| compound | case | functional | remark | result |
|---|---|---|---|---|
| gaseous PH2(OtBu) | name: (tert-butoxy)phosphine | ωB97X-D3(BJ) | - | distance from the phosphorus centre to a ligand hydrogen atom 1.428 Å; P–O distance 1.630 Å; θ(H–P–H) 92 degrees; H–P–O angle 102 degrees |
| gaseous PH2(OiPr) | - | PBE0-D3(BJ) | - | P-H bond length (central atom to ligand) 1.432 Å; P-O bond length (central atom to ligand) 1.631 Å; IAO atomic charge at the P centre 0.49 e; Q_Bader of the central P 1.82 e |
| gaseous PH(OH)⁺ | singlet, cation of: hydrido(hydroxo)phosphorus | ωB97X-D3(BJ) | - | distance from the phosphorus centre to a ligand hydrogen atom 1.424 Å; P–O distance 1.551 Å; H–P–O angle 95 degrees |
| gaseous PH2Ph | - | PBE0-D3(BJ) | a structure keeps a stray imaginary mode | P-H bond length (central atom to ligand) 1.421 Å; P-C bond length (central atom to ligand) 1.834 Å; IAO atomic charge at the P centre 0.17 e; Q_Bader of the central P 1.54 e |
| gaseous PH2(OH) | - | PBE0-D3(BJ) | - | P-H bond length (central atom to ligand) 1.422 Å; P-O bond length (central atom to ligand) 1.657 Å; IAO atomic charge at the P centre 0.45 e; Q_Bader of the central P 1.80 e |